First-principles data

compound  space group  system  theory  average volume per atom [Å3/atom]
TiSi2O6  C222  at 12 GPa  GGA-PBE  14.5